First-principles data

Q: What does r²SCANh give for Zn3Si2As6H4 (I212121)?
A: The volume is 18.6 Å³/atom.

Q: What does r2SCAN give for the Pr-Os compound PrOs2 (P6_3/mmc, #194)?
A: The bulk modulus is 193 GPa.